Within r2SCAN+D3(BJ), In3GaSe3S in P3m1 (at 4 GPa) is found to have a volume of 25 Å³/atom.
Within DFT-PBEsol, SbBN2 in R3m is found to have an electronic density of states near the Fermi level (within about 0.2 eV) of 0.231 states/eV per atom and an average electron speed at the Fermi level of 4.960 10⁵ m/s.
AuCrTe2 in P-3m1 was studied in DFT-r2SCAN (remark: not the ground state; doubtful: it includes the strain energy of another functional's geometry), where its formation energy equals -0.2 eV/atom.
GeSi3O8 in Immm (+2.25% biaxial strain in the (001) plane) was studied in DFT-PBEsol, where its a-axis lattice constant equals 5.588 Å, its b-axis lattice constant equals 6.130 Å, its cell length c equals 6.004 Å, its theoretical density equals 4.601 g/cc, its ⟨d_NN⟩ equals 1.804 Å and its shortest bond length from Si to its first coordination sphere equals 1.790 Å.
MoSeTe in P-6m2 (+1.5% biaxial strain in the (0001) plane) was studied in DFT (LDA), where its CBM effective mass equals 0.66 m0.
Ni3In2Sb2 in Cm (-1.5% biaxial strain in the (010) plane) was studied in DFT-PBE, where its volume equals 18 Å³/atom.
VFe5Co4 in P4/mmm was studied in revPBE (remark: doubtful: it includes the strain energy of another functional's geometry), where its formation energy equals 0.0 eV/atom.
Within PET-OMat-S (machine-learned potential), HfZr2Ti2N5 in Immm (+0.5% biaxial strain in the (001) plane) is found to have a volume of 11 Å³/atom.